Calculated properties

Task: estimate the DFT (PBEsol) result for a Pb substitutional on Ga (Pb(Ga)) (site 2 of 2) in monoclinic InGa₂As₃ [Cm, no. 8] (+0.8% (101̄0) biaxial strain ({211} of the parent cubic lattice), 1 out of 8 replaced).
Answer: theoretical gap between filled and empty levels 0.000 eV

Q: What does DFT (PBEsol) give for In substituting for Al (site 3 of 3) in BaSrAl8 [C2/m] (1 in 24)?
A: The theoretical gap between filled and empty levels is 0.000 eV.

Q: What does HSEsol give for rhombohedral carbon [R3̄m, no. 166]?
A: The theoretical gap between filled and empty levels is 0.016 eV.

Q: What does PBE+D3(BJ) give for neutral antisite As on the In sublattice (As(In)) in CuPt-type In₀.₅Ga₀.₅As (calculated in a cell of 28 atoms)?
A: The theoretical gap between filled and empty levels is 0.000 eV.